DFT results

Crystal  Symmetry  Method  Result
tetragonal CuRuTaO₆  P4₂nm  r2SCAN meta-GGA  slope of Eg versus pressure -24.1 meV/GPa; computed bandgap volume deformation potential αV 4.45 eV; computed volume deformation potential of the minimum direct band gap 5.38 eV; log-log slope of magnetic moment versus volume 0.52; bulk modulus (K) 185 GPa
orthorhombic Bi₃CoO₇  Ama2  r2SCAN+U  11 component of the elastic stiffness tensor in Voigt notation 248 GPa; 12 component of the elastic stiffness tensor in Voigt notation 81.0 GPa; 13 component of the elastic stiffness tensor in Voigt notation 80.9 GPa; 22 component of the elastic stiffness tensor in Voigt notation 195 GPa; 23 component of the elastic stiffness tensor in Voigt notation 70.7 GPa; 33 component of the elastic stiffness tensor in Voigt notation 217 GPa
rhombohedral AlGeSe  R3̄m  r2SCAN+rVV10  E(VB) − E(VB−1) 0.00 eV
orthorhombic Ba₂YGeTe₅  Cmc2₁  r2SCAN+rVV10  yttrium electric field gradient (Vzz) -3.20 ×10²¹ V/m²; quadrupole asymmetry parameter for yttrium 0.96; germanium electric field gradient (Vzz) -6.63 ×10²¹ V/m²; quadrupole asymmetry parameter for germanium 0.67; magnitude of CQ(Ge) 31.4 MHz; maximum germanium nuclear quadrupole resonance (NQR) frequency 5.04 MHz
C10H10ClNO  P21  r2SCAN+rVV10 shifted to the HSE06 gap  RI at 589 nm (vibration direction 44° from a) 1.70; RI at 589 nm (along b) 1.93; refractive index (589 nm, 35° from c) 2.16
perovskite KNiF3  Pm-3m  r2SCAN+U  11 component of the elastic stiffness tensor in Voigt notation 165 GPa; 12 component of the elastic stiffness tensor in Voigt notation 46.3 GPa; 44 component of the elastic stiffness tensor in Voigt notation 38.9 GPa
tetragonal Pt₂AgAu₉  P4/mmm  r2SCAN meta-GGA  DOS at the Fermi level (SOC included) 0.39 per eV per atom
monoclinic Na₂Pb₃HfSe₆  C2/m  r2SCAN+rVV10  sodium electric field gradient (Vzz) -0.22 ×10²¹ V/m²; quadrupole asymmetry parameter for sodium 0.98; magnitude of CQ(Na) 0.564 MHz; maximum sodium nuclear quadrupole resonance (NQR) frequency 0.324 MHz; hafnium electric field gradient (Vzz) 9.55 ×10²¹ V/m²; quadrupole asymmetry parameter for hafnium 0.02